Simulation summary

formula  symmetry  system  theory  result
Ag3Sb  P63/mmc  -  GGA-PBEsol  K_0 100 GPa
Pb2SnSe3  Cmmm  (100) surface, 9.1 Å film  r²SCAN  IP 4.2 eV